Simulation summary

Q: What does the study of adsorption in HSE06+D4 (starting from r²SCAN's structures) give for a (100)-oriented surface of Hf6Ge5 (#72)?
A: The E_ads(H) from HSE06+D4 is -1.13 eV.

Task: estimate the the study of adsorption in HSE06+D4 (starting from r²SCAN's structures) result for a (0001)-oriented surface of ScAu3Zn2 (#164).
Answer: E_ads(H) from HSE06+D4 -0.08 eV, E_ads of CO (HSE06+D4) -0.65 eV and E_ads(H) − E_ads(CO) (HSE06+D4) 0.57 eV